DFT results

DFT-r2SCAN gives FePt₆Y (space group P4/mmm) an interband contribution to ε_2 at 3 eV of 19 and an interband contribution to ε_2 at 5 eV of 8.5.

DFT-r2SCAN predicts that HfPt₂Zr₃ (space group P4mm) has an interband contribution to ε_2 at 0.5 eV of 31, an interband contribution to ε_2 at 0.75 eV of 37, an interband contribution to ε_2 at 1 eV of 39, an interband contribution to ε_2 at 1.25 eV of 29, an interband contribution to ε_2 at 1.5 eV of 31 and an interband contribution to ε_2 at 2 eV of 30.

DFT-r2SCAN predicts that YAcCu2Ge2 (space group P-3m1) has an interband contribution to ε_2 at 0.5 eV of 17, an interband contribution to ε_2 at 0.75 eV of 18, an interband contribution to ε_2 at 1 eV of 27, an interband contribution to ε_2 at 1.25 eV of 27, an interband contribution to ε_2 at 1.5 eV of 22 and an interband contribution to ε_2 at 2 eV of 18.

DFT-r2SCAN gives GaMg₂ (space group Cmcm) an interband contribution to ε_2 at 0.5 eV of 71, an interband contribution to ε_2 at 0.75 eV of 62, an interband contribution to ε_2 at 1 eV of 61, an interband contribution to ε_2 at 1.25 eV of 84, an interband contribution to ε_2 at 1.5 eV of 56 and an interband contribution to ε_2 at 2 eV of 29.

DFT-r2SCAN predicts that Ag₈AlCa₃ (space group R3m) has an interband contribution to ε_2 at 3 eV of 5.2 and an interband contribution to ε_2 at 5 eV of 3.4.

DFT-r2SCAN predicts that Sc₄Zr (space group I4/m) has an interband contribution to ε_2 at 3 eV of 9.9 and an interband contribution to ε_2 at 5 eV of 3.4.

DFT-r2SCAN gives LaPaPt2Ge2 (space group P-3m1) an interband contribution to ε_2 at 3 eV of 16 and an interband contribution to ε_2 at 5 eV of 9.2.

DFT-r2SCAN predicts that AgCa₆Ga₂ (space group P4₂/mnm) has an interband contribution to ε_2 at 0.5 eV of 60, an interband contribution to ε_2 at 0.75 eV of 58, an interband contribution to ε_2 at 1 eV of 56, an interband contribution to ε_2 at 1.25 eV of 36, an interband contribution to ε_2 at 1.5 eV of 25 and an interband contribution to ε_2 at 2 eV of 12.

DFT-r2SCAN predicts that Ta2Ru5CuB2 (space group P4/mbm) has an interband contribution to ε_2 at 3 eV of 24 and an interband contribution to ε_2 at 5 eV of 13.

DFT-r2SCAN gives B₃ReU (space group P6₃/mmc) an interband contribution to ε_2 at 0.5 eV of 52, an interband contribution to ε_2 at 0.75 eV of 42, an interband contribution to ε_2 at 1 eV of 34, an interband contribution to ε_2 at 1.25 eV of 30, an interband contribution to ε_2 at 1.5 eV of 26 and an interband contribution to ε_2 at 2 eV of 24.

DFT-r2SCAN predicts that Pd₂Sr₃ (space group P4/mbm) has an interband contribution to ε_2 at 3 eV of 7.4 and an interband contribution to ε_2 at 5 eV of 2.7.

DFT-r2SCAN gives Zr3RhPt2In2Al (space group Amm2) an interband contribution to ε_2 at 3 eV of 18 and an interband contribution to ε_2 at 5 eV of 10.